First-principles data

Within LAK on r2SCAN geometries, a Ga atom (bonded to 4 O; 3.75 Å from the defect) at interstitial H (charge +1; as a hydroxyl; nearest metals Zn at 2.4 Å, In at 2.5 Å, Zn at 2.6 Å, Ga at 3.3 Å and Ga at 3.7 Å) in a-InGaZnO$_{4}$ at a low density of 4.75 g/cm³ (remark: such values missed their lab check; a learned potential made the glass) is found to have a NQCC C_Q for Ga-71 of 13.2 MHz.